DFT results

monoclinic TlCdFCl$_2$ (P2$_1$/m); rVV10; bulk modulus B$_0$ 24 GPa
orthorhombic In$_4$Ga$_2$P$_3$Sb$_3$ (Pmm2); PET-MAD-S 1.6 (machine-learned potential); bulk modulus B$_0$ 55 GPa